Computed values

Q: What does AMSET without the carriers' screening of phonons (r2SCAN's bands fitted to HSE06's, with spin-orbit coupling) give for InGa₇As₈ (space group F-43m)?
A: The hole mobility at 600 K (AMSET) is 102 cm² V⁻¹ s⁻¹, the maximum p-type power factor at 600 K from AMSET is 39.0 μW/(cm K²), the Seebeck coefficient calculated with AMSET at 600 K and a hole concentration of 10¹⁹ cm⁻³ is 364 μV/K, the p-type zT_max at 600 K for an assumed κ_lat is 1.00, the second-best-axis μp at 600 K computed with AMSET is 102 cm² V⁻¹ s⁻¹ and the Fröhlich scattering rate for holes in the pristine material at 600 K is 31.4 per ps.

Q: What does r2SCAN, for one domain at 0 K give for AlSiCN (space group Pmn2₁)?
A: The magnitude of the longitudinal piezoelectric coefficient d33 along c is 2.1 pC/N.